DFT results

HfO2(-111) (monoclinic, fluorinated surface, 18.3 F/nm²), reaction Hf* + 4 F* + 3 H2(g) → Hf vacancy + HfH3F(g) + 3 HF(g) at a top Hf atom (originally bonded to 6 F; already out on the surface, 6.3 Å from its lattice site), after surface restructuring, in a cell of 1.31 nm²; r2SCAN+rVV10 (remark: this method missed its lab check on which materials etch; the surface has many rebuilt forms, and lower ones may exist; the surface is metastable, as it has a lower form); ΔE_overall per atom removed: 9.59 eV